RhNi2Al3 (P4/mmm) by DFT (PBEsol) => elastic stiffness constant C33 237.5 GPa, elastic stiffness constant C44 123.2 GPa, Poisson's ratio from the Hill-averaged bulk and shear moduli 0.297, longitudinal sound speed in the polycrystalline material 6.649 km s⁻¹, polycrystalline transverse sound velocity 3.576 km s⁻¹, Θ_D (elastic) 515.9 K
Rb2NaRhCl6 (P-3m1), (11-20) facet, 10.4 Å film by HSE06 hybrid DFT => computed electronic band gap 3.19 eV
Cu6AlGe (P4/mmm) by WC => density of states within about 0.4 eV of the Fermi energy 0.306 states/eV per atom
YRh3P (I4mm) by r2SCAN meta-GGA => density of states within about 0.4 eV of the Fermi energy 0.575 states/eV per atom
Ni5Al (Cmmm), platinum atom occupying a nickel lattice site (Pt_{Ni}) (site 2 of 3), 1 in 30 by DFT (PBEsol) => density of states within about 0.4 eV of the Fermi energy 1.215 states/eV per atom, spin polarization near the Fermi level -24.01 %, net spin magnetization integrated over the cell 7.111 Bohr magnetons, highest spin moment of any atom 0.292 Bohr magnetons
monoclinic Ga2Se3, chromium atom occupying a gallium lattice site (Cr_{Ga}) (site 2 of 2), 1 in 12 by HSE06 hybrid DFT => computed largest energy gap near the Fermi level 1.274 eV, computed energy separation between the highest filled and lowest empty states 1.274 eV, net spin magnetization integrated over the cell 3 Bohr magnetons, highest spin moment of any atom 3.114 Bohr magnetons; vs experimental value: undoped Ga2Se3 (β, Cc): band gap = 2.04 eV (77 K, indirect, electroabsorption)
ordered Hf2.5Zr0.5Cu5 (I4mm) by BLYP (remark: doubtful: it includes the strain energy of another functional's geometry) => formation energy per atom -0.12 eV per atom
Bi2Al4O9 (Pbam), Zn substituting for Bi, 1 in 4 by r2SCAN meta-GGA => computed largest energy gap near the Fermi level 3.601 eV, computed energy separation between the highest filled and lowest empty states 0.000 eV
Ir3Ni (P4/mmm) by HSE06 hybrid DFT => density of states within about 0.2 eV of the Fermi energy 0.700 states/eV per atom, mean Fermi velocity ⟨v_F⟩ 5.945 10⁵ m/s
Mn2CoAl2B2 (Cmmm), (100) surface, 4.3 Å film by DFT (PBEsol) => net magnetization 0.71 Bohr magnetons per atom
Sr2SnO2S2 (C2/m) by r2SCAN+D3(BJ) => computed electronic band gap 3.00 eV
thenardite-type Cd2SiO4, (001) facet, 5.9 Å film by MS-B86bl (remark: doubtful: it includes the strain energy of another functional's geometry) => surface formation energy 0.64 J/m2
SnSb2Te4 (R-3m), Sc substituting for Sb, 1 in 8 by r2SCAN meta-GGA (remark: doubtful: it includes the strain energy of another functional's geometry) => substitution energy -3.22 eV
Ca2SCl2 (R-3m) by TASK => average electron effective mass 0.91 m0
Pt3Ag5 (R-3m), neutral silver vacancy defect (Vac_{Ag}) (site 3 of 3), 32-atom cell, Pt-rich by DFT (PBEsol) => formation enthalpy 0.88 eV
Li2MgCoN2 (R3m) by PBEsol+DMFT (remark: not the ground state) => long-time d-shell moment in the paramagnet (maximum over sites) 2.781 Bohr magnetons, maximum equal-time d-shell moment 2.822 Bohr magnetons